First-principles data

GGA-PBEsol gives Hf₂V₂CN₃ in Cmmm, No. 65 a V/N of 10.3 Å³ per atom.